Calculated properties

near-interface O vacancy in SiO2/4H-SiC(1-100), 0.3 Å into the amorphous SiO2 from interface 2, at a site bonded to 2 Si; HSE06 (remark: one site in one model; a metastable level; this method missed its lab check); transition level above valence band of 4H-SiC (+2/+1): 0.33 eV; transition level below conduction band of 4H-SiC (+2/+1): 2.81 eV; transition level above valence band of amorphous SiO2 (+2/+1): 2.81 eV; transition level below conduction band of amorphous SiO2 (+2/+1): 4.66 eV; transition level above valence band of 4H-SiC (+1/0): 0.12 eV; transition level below conduction band of 4H-SiC (+1/0): 3.02 eV